| Crystal | Symmetry | System | Theory | Remark | E_form [eV] |
|---|---|---|---|---|---|
| Hg3 Li1 | P6₃/mmc | neutral Li vacancy defect (Vac_Li), Hg-rich environment, 24 atoms per supercell | r2SCAN | - | 0.20 |
| MgLa2Ni2 | P4/mbm | neutral La vacancy, 30-atom cell, from the pure elements | PET-OMat-S (machine-learned potential) | - | 3.00 |
| LiInO2 | P4/nmm | neutral In-on-Li antisite, under +1.5% of biaxial strain in the (001) plane (on the ordered crystal's own axes), 32-atom cell, from the pure elements | PBE+D3(BJ) | - | 3.08 |
| Ga4Al2N5P | P3m1 | neutral Ga vacancy (site 3 of 4), 36-atom cell, from the pure elements | r2SCAN | doubtful: it includes the strain energy of another functional's geometry | -0.03 |
| 6H-LiBa₃Ru₂O₉ | - | neutral Ba vacancy defect (Vac_Ba) (site 2 of 2), supercell size: 30 atoms, reference: pure elements | MACE-MPA-0 (machine-learned potential) | not the ground state | 6.85 |
| Al2 In1 P3 | P3m1 | neutral antisite Al on the P sublattice (Al_P) (next to 1 Al and 3 In), supercell size: 24 atoms, reference: pure elements | SevenNet-0 (machine-learned potential) | - | 2.09 |
| LuSc2F9 | Cmmm | neutral F vacancy (site 3 of 4), 24-atom cell, from the pure elements | r2SCAN | - | 6.80 |
| C4 Nb1 Si3 | P3m1 | neutral Si vacancy defect (Vac_Si) (site 3 of 3), supercell size: 32 atoms, reference: pure elements | PET-MAD-S 1.6 (machine-learned potential) | - | 6.93 |